Computed values

According to r2SCAN+rVV10, a C atom (in C3H6O2; bonded to 2 O and C, and to Si of the surface) of reacted EtCOOH (inserted into a surface Si-Si bond) on Si(100)-(2×1), with one OH and one H on each dimer, and every OH on the same side of the row (coverage 0.85 per nm²) (remark: other products may be lower) has a minimum C–O bond length of 1.39 Å, a maximum C–O bond length of 1.44 Å, a r(C-C) of 1.52 Å, an interatomic distance of the C-Si bond (adsorbate to substrate) of 1.98 Å and a height h above the top non-H atom of the adsorbate-free slab of 0.0 Å. At the RPBE//rev-vdW-DF2 level, the reaction PF3* → PF2* + F* on Si-terminated IrSi(011) (axes b < a < c) shows a barrier height from the adsorbed reactant to the transition state of 0.47 eV and an ETS relative to the gas-phase reactant of -0.23 eV. According to r²SCAN, the Σ5 (430)/(100) asymmetric tilt grain boundary with a [001] tilt axis in FCC Ag (remark: not checked against measurements) has a Griffith work of fracture to the crystal's plain, relaxed surfaces of 1.58 J/m2 and a bulk cleavage energy on the grain boundary planes of 2.12 J/m2. At the LDA level, TiO2 (anatase) with mixed substitutional and interstitial Sc doping (3 in place of Ti and 1 interstitial per 12 f.u.) (lowest-energy config. found, stress σ = 0) (remark: the same calculation in r2SCAN+rVV10 missed its lab check; the rutile cell can't hold a distortion that may lower it; these methods wrongly put other TiO2 phases below rutile) shows a total energy with respect to the rutile phase of -79.2 meV per formula unit. At the HSE06 ΔSCF level, a Ga atom (bonded to 4 O at 1.80 to 1.92 Å; 1.0 Å into the β-Ga2O3 from the interface) in a stack of β-Ga2O3(001) capped with amorphous SiO2 (remark: atoms' shifts narrowly missed their lab check; one small model of the interface) shows a Ga 2p XPS chemical shift from the mean line in the interior of the β-Ga2O3 layer of 0.29 eV. According to rev-vdW-DF2//r2SCAN+rVV10, the reaction Hf* + 4 Cl* + 4 Hhfac(g) → Hf vacancy + Hf(hfac)4(g) + 4 HCl(g) at a top Hf atom (originally bonded to 4 O and 3 Cl) on chlorine-terminated m-HfO2(-111) with a Cl surface density of 9.2 nm⁻² (1.31 nm^2 surface supercell) (remark: r2SCAN+rVV10 missed its lab check on which materials etch; includes the strain of a crowded layer; may include a rearrangement of the surface) has an overall reaction energy per removed atom of -0.35 eV. At the r2SCAN on r2SCAN+rVV10 geometries level, an O atom (bonded to C and Zr; one of 4 alike) of gaseous tetramethoxozirconium (Zr(OMe)4) (gas phase, single molecule) shows a Bader atomic charge q(O) in the electronic ground state of -1.26 e and a Bader charge of O with the core hole (hole charge included) of -0.71 e. At the ωB97M-V/SMD//B3LYP-D4 level, the transition state in the aqueous cleavage of the Y-O bond of YCl2(H2O)-OY(OH)2(H2O) (a cluster model of Y2O3) by water (3 further explicit waters, in pure water, hydrolysis; at this point: Y-O breaks) shows an Y-O WBO (bond to leaving group) of 0.09, a q_IAO(central Y) of 1.20 e and an IAO charge on the leaving O of -0.86 e. According to HSE, Ru-site Si in the Ru(0001)/a-SiO2/Ru(0001) junction enriched in O by 1.1 atoms/nm² (electrode plane in contact with the oxide, interface 1, first shell of 1 O + 9 Ru, defect coverage 10.5×10¹³ cm⁻²) (remark: one site in one model; run without spin; a hybrid's energy for a metal is a doubtful reference; not checked against measurements) has a formation energy at the electrode Fermi level, referenced to Si and hcp Ru of -1.60 eV. At the HSE06 ΔSCF on r2SCAN geometries level, a Ga atom (neighbours O at 1.82, 1.89, 1.94 and 2.19 Å; H at 1.68 Å; nearest metal Zn at 3.03 Å; 1.68 Å from the defect) at an O vacancy holding one H (charge -1; as H on metal; the missing O was bonded to 2 In and 1 Ga; nearest metals Ga at 1.7 Å, In at 2.1 Å, Zn at 2.7 Å, In at 3.4 Å and Zn at 3.5 Å) in amorphous indium gallium zinc oxide with an atomic ratio of In:Ga:Zn = 4:2:3 (remark: not checked against measurements; a learned potential made the glass; it may ionize in a larger cell; metals trap two of the electrons, and in HSE06 such forms are almost never as stable as charge +1; includes a lasting rearrangement of the glass; without the cell's charged background, about 0.2 eV higher per unit of positive charge) shows a XPS chemical shift ΔEb of the Ga 2p level relative to its mean in the defect-free film of 0.10 eV. According to CCSD(T)//ωB97X-D3(BJ), the gas-phase ion-pair formation e⁻ + allyl → C2H3⁺ + CH2⁻ + e⁻ (parent molecule: allyl radical) (remark: not checked against measurements) has a thermochemical threshold at 0 K of 13.24 eV. According to r2SCAN + transition-state theory, oxygen vacancy (V_O) in amorphous gallium zinc oxide with Ga:Zn = 5:1 (mean across samples) (remark: a learned potential made the glass; not checked against measurements) has a log₁₀(D / cm² s⁻¹) in charge state +2 at 100 °C of -22.9, a log₁₀(D / cm² s⁻¹) in charge state +2 at 200 °C of -18.3, a log₁₀(D / cm² s⁻¹) in charge state +2 at 300 °C of -15.3 and a log₁₀(D / cm² s⁻¹) in charge state +2 at 400 °C of -13.3. At the DD-r2SCAN level, a silver substitutional in diamond-cubic Ge (Fd-3m) (total spin moment of 1 μB in the 0 charge state and 2 μB in the -1 charge state) (remark: the spin is unsure; such values missed their lab check) shows an emission linewidth at 0 K for electron capture by the 0 charge state of 0.05 eV and a 0 K emission peak width (FWHM) for capture of a VBM hole by the -1 charge state of 0.04 eV. According to DD-PBE0, substitutional N on the O site in amorphous In-Zn-O (In:Zn = 1:5) (replacing O that was bonded to Zn at 1.96, 1.99, 2.01 and 2.09 Å, Fermi energy at the conduction band edge, with respect to ½N2 and ½O2) (remark: a learned potential made the glass; not checked against measurements, and a related check on crystals missed; a single hole may be bound too weakly; one site in one model) has a formation energy of the defect in the 0 charge state of 4.61 eV. At the GGA-PBEsol level, wurtzite AlN with Mg on 8.33% of the cation sites and Sn on 8.33% of the cation sites (stress-free, one quasi-random Al40Mg4Sn4N48 cell) shows a longitudinal sound velocity v33^D of 9.66 km/s. According to LAK on r2SCAN geometries, an O atom (bonded to 1 In, 2 Ga and 1 Zn; 3.41 Å from the defect) at interstitial H (charge +1; as a hydroxyl; nearest metals Zn at 2.5 Å, Ga at 2.5 Å, In at 2.6 Å, In at 2.8 Å and In at 2.9 Å) in amorphous indium gallium zinc oxide with an atomic ratio of In:Ga:Zn = 3:1:2 (remark: such values missed their lab check; a learned potential made the glass; the sign means little, as η is near 1) has a ¹⁷O quadrupole coupling C_Q (eQV_zz/h) of -2.49 MHz. According to binary-encounter-Bethe (BEB) theory on Hartree-Fock orbitals with an ωB97M-V threshold, gaseous GeHEt2 (name: diethylhydridogermanium) (remark: not checked against measurements) has a total ionization cross section at an incident electron energy of 8 eV of 0.116 Å², a total ionization cross section at an incident electron energy of 10 eV of 0.512 Å², a total ionization cross section at an incident electron energy of 12 eV of 1.09 Å², a total ionization cross section at an incident electron energy of 15 eV of 2.53 Å², a total ionization cross section at an incident electron energy of 20 eV of 5.97 Å² and a total ionization cross section at an incident electron energy of 30 eV of 10.9 Å². According to r²SCAN, a-In-Ga-O (In:Ga = 1:2) containing an O_i defect (EF = E_CBM, μ_O = ½E(O2), peroxide site, bond lengths at q = 0: O(1)–Ga 1.95 Å, O(1)–In 2.25 Å, O(2)–Ga 1.97 Å, O(2)–In 2.30 Å) (remark: a learned potential made the glass; not checked against measurements, and a related check on crystals missed; one site in one model) has a formation energy of the defect in the 0 charge state of 0.84 eV. According to HSE, interstitial titanium in ordered Ge0.25Si0.75 (P-4m2) (alloy with ordered site occupancies) (remark: a lower state may be missing; a charge may not be stable; a further charge may be stable; this method missed its lab check) has a highest thermodynamically stable charge state of 2 e. At the rev-vdW-DF2 on r2SCAN+rVV10 geometries level, the reaction Si-O + HF → Si-F + H-O of one molecule with one Si-O bond in amorphous fluorinated silicon oxide (SiOF) with 7 at.% fluorine (simulation cell Si36F8O68) (minimum encountered when sampling such bonds) (remark: barely checked against measurements; the glass is a bond-switching model; probably about 0.2 eV too low, to judge by coupled cluster on molecules; the attacked bond doesn't fully break) shows a ΔE‡ (relative to the separated gas molecule and glass) of 0.64 eV. At the LDA level, zinc- and silicon-codoped wurtzite AlN, with 8.33% and 8.33% of cation sites occupied, respectively (cell and ions relaxed to zero stress, single Al40Zn4Si4N48 SQS cell) (remark: not checked against measurements) shows a lattice constant a of 3.084 Å and a c-axis lattice parameter of 4.959 Å. According to harmonic transition-state theory on RPBE//rev-vdW-DF2, the surface reaction SiF2I2(ads) → SiF2I(ads) + I(ads) on C49-TiSi2(021) with Si termination (lattice parameters a < c < b) (remark: the reactant is unbound in this method, so this means little) has a lg(k_fwd/s⁻¹) at 200 °C of 8.5, a lg(k_fwd/s⁻¹) at 300 °C of 9.2 and a lg(k_fwd/s⁻¹) at 400 °C of 9.7. According to DD-PBE0 on HSE06 geometries, antisite zinc on the gallium sublattice next to an aluminum-on-gallium substitution in GaInO4Zn (P2/m) (Ga and Zn ordered in rows, charge 0, spin 1/2, about Cs symmetry, nucleus: O with 1 Al at 1.93 Å and 3 Zn at 1.99 to 2.00 Å, 2.51 Å from the atom with the most spin) has a Fermi contact hyperfine coupling a_iso of ¹⁷O of -17.1 MHz, an electron–nuclear dipolar coupling constant T for ¹⁷O (A∥ = A_iso + 2T) of -18.4 MHz, a ¹⁷O quadrupole coupling constant of -2.80 MHz and a Voronoi spin population of the atom of 0.106 electrons. At the scalar-relativistic r2SCAN level, a pair of neutral Ne and Re atoms in vacuum (most stable electronic state found, E = 0 for the dissociated atoms) (remark: not checked against measurements) shows an interaction energy ΔE_int at 0.25 Å of 7168.1 eV, an interaction energy ΔE_int at 0.3 Å of 4596.1 eV, an interaction energy ΔE_int at 0.35 Å of 3054.2 eV, an interaction energy ΔE_int at 0.4 Å of 2113.3 eV, an interaction energy ΔE_int at 0.45 Å of 1508.4 eV and an interaction energy ΔE_int at 0.5 Å of 1096.9 eV.